| Formula | Symmetry | measured | Theory | Result |
|---|---|---|---|---|
| CaMgTe2 | No. 166 | - | r2SCAN+rVV10 | average frequency weighted by the Ca partial VDOS 161 1/cm; average frequency weighted by the Mg partial VDOS 168 1/cm; average frequency weighted by the Te partial VDOS 93 1/cm |
| Ca2Si5N8 | No. 9 | - | r²SCAN | average frequency weighted by the Ca partial VDOS 200 1/cm; average frequency weighted by the Si partial VDOS 536 1/cm; average frequency weighted by the N partial VDOS 629 1/cm |
| fergusonite GdNbO4 | - | - | r²SCAN | average frequency weighted by the Gd partial VDOS 135 1/cm; average frequency weighted by the Nb partial VDOS 264 1/cm; average frequency weighted by the O partial VDOS 433 1/cm |
| SrLaAl3O7 | No. 35 | - | r²SCAN | average frequency weighted by the Sr partial VDOS 135 1/cm; average frequency weighted by the La partial VDOS 131 1/cm; average frequency weighted by the Al partial VDOS 488 1/cm; average frequency weighted by the O partial VDOS 456 1/cm |
| layered perovskite Sr2IrO4 | - | - | r²SCAN | ⟨ω_ph⟩ 278 1/cm; Debye temperature θ_D from the average phonon frequency 533 K; width of the largest phonon bandgap 70 1/cm; E_ZPE 51.7 meV atom⁻¹; specific heat at constant volume at 298 K 0.339 J/g·K |
| Ba2Mn2OSe2F2 | No. 139 | - | r²SCAN | average frequency weighted by the Ba partial VDOS 102 1/cm; average frequency weighted by the Mn partial VDOS 142 1/cm; average frequency weighted by the O partial VDOS 307 1/cm; average frequency weighted by the Se partial VDOS 124 1/cm; average frequency weighted by the F partial VDOS 232 1/cm |
| Cd3ZnO4 | No. 31 | - | r²SCAN | average frequency weighted by the Cd partial VDOS 120 1/cm; average frequency weighted by the Zn partial VDOS 181 1/cm; average frequency weighted by the O partial VDOS 404 1/cm |
| SrTb2S4 | No. 62 | - | r²SCAN | average frequency weighted by the Sr partial VDOS 105 1/cm; average frequency weighted by the Tb partial VDOS 108 1/cm; average frequency weighted by the S partial VDOS 224 1/cm |
| Cr(PO4)F | No. 15 | - | r2SCAN+U | average frequency weighted by the Cr partial VDOS 330 1/cm; average frequency weighted by the P partial VDOS 597 1/cm; average frequency weighted by the O partial VDOS 506 1/cm; average frequency weighted by the F partial VDOS 343 1/cm |
| KNaPrTaO5 | No. 129 | - | r²SCAN | average frequency weighted by the K partial VDOS 103 1/cm; average frequency weighted by the Na partial VDOS 229 1/cm; average frequency weighted by the Pr partial VDOS 139 1/cm; average frequency weighted by the Ta partial VDOS 190 1/cm; average frequency weighted by the O partial VDOS 417 1/cm |
| Ba2Cu(PO4)2 | No. 12 | - | r²SCAN | average frequency weighted by the Ba partial VDOS 104 1/cm; average frequency weighted by the Cu partial VDOS 214 1/cm; average frequency weighted by the P partial VDOS 633 1/cm; average frequency weighted by the O partial VDOS 488 1/cm |
| CoMnCrO4 | No. 91 | - | r2SCAN+U | average frequency weighted by the Co partial VDOS 208 1/cm; average frequency weighted by the Mn partial VDOS 286 1/cm; average frequency weighted by the Cr partial VDOS 323 1/cm; average frequency weighted by the O partial VDOS 459 1/cm |
| KRuO4 | I41/a | - | r²SCAN | average frequency weighted by the K partial VDOS 120 1/cm; average frequency weighted by the Ru partial VDOS 249 1/cm; average frequency weighted by the O partial VDOS 394 1/cm |
| Hg3OCl4 | P213 | - | r²SCAN | average frequency weighted by the Hg partial VDOS 78 1/cm; average frequency weighted by the O partial VDOS 426 1/cm; average frequency weighted by the Cl partial VDOS 149 1/cm |
| Ba2Ru3O10 | No. 12 | - | r²SCAN | average frequency weighted by the Ba partial VDOS 96 1/cm; average frequency weighted by the Ru partial VDOS 254 1/cm; average frequency weighted by the O partial VDOS 416 1/cm |
| VO2 | No. 61 | VO2 (semiconducting (low-temperature), P21/c): Debye temperature 750 K (150 to 300 K, calorimetric, heat capacity) | r2SCAN+U | ⟨ω_ph⟩ 403 1/cm; Debye temperature θ_D from the average phonon frequency 774 K; width of the largest phonon bandgap 10 1/cm; E_ZPE 75.0 meV atom⁻¹; specific heat at constant volume at 298 K 0.656 J/g·K |